[DFT (PBEsol)] CsK4H5 (space group C2/m): Debye temperature derived from elastic moduli = 249.6 K